First-principles data

Cd4ZnTe5 (I-4), (121) surface
functional: r2SCAN+rVV10
γ$_{surf}$: 0.5 J m⁻²

orthorhombic KSCN, (102) surface
functional: r2SCAN
γ$_{surf}$: 0.2 J m⁻²

tetragonal Co1 Nb4 Si1 (#124), (201) surface, no spin
functional: PBEsol
γ$_{surf}$: 2.8 J m⁻²

ilmenite-type CuVO$_{3}$ (#148), (20$\bar{2}$5) surface
functional: r2SCAN
γ$_{surf}$: 0.6 J m⁻²

monoclinic SF$_{6}$, (100) surface
functional: r2SCAN+rVV10
γ$_{surf}$: 0.1 J m⁻²

tetragonal Al2 Au7 Li1 (#139), (101) surface
functional: r2SCAN
γ$_{surf}$: 0.9 J m⁻²

tetragonal Si2 Ti3 (#127), (221) surface
functional: r2SCAN
γ$_{surf}$: 2.3 J m⁻²

triclinic ordered Ge$_{0.3125}$Si$_{0.6875}$ (#1), (010) surface
functional: r2SCAN
remark: may be polar
γ$_{surf}$: 1.5 J m⁻²

triclinic O24 Ti15 V1 (#1), (1$\bar{1}$1) surface
functional: r2SCAN
γ$_{surf}$: 1.3 J m⁻²

monoclinic Ga2 O6 Ti7 (#12), (111) surface
functional: r2SCAN
γ$_{surf}$: 1.4 J m⁻²

monoclinic Br2 C12 F8 N2 (#14), (011) surface
functional: r2SCAN+D4
γ$_{surf}$: 0.1 J m⁻²

tetragonal Cs4 I5 In1 (#75), (130) surface
functional: r2SCAN+rVV10
γ$_{surf}$: 0.2 J m⁻²

high-temperature clinoenstatite (MgSiO$_{3}$), (010) surface
functional: r2SCAN
γ$_{surf}$: 1.3 J m⁻²

tetragonal Fe5 Ga3 Ge2 (#123), (001) surface
functional: r2SCAN
γ$_{surf}$: 1.0 J m⁻²

orthorhombic C2 Ca1 O6 Sr1 (#26), (011) surface
functional: r2SCAN+rVV10
γ$_{surf}$: 0.7 J m⁻²

orthorhombic Al1 Nb1 Ni1 (#38), (311) surface
functional: r2SCAN
γ$_{surf}$: 2.4 J m⁻²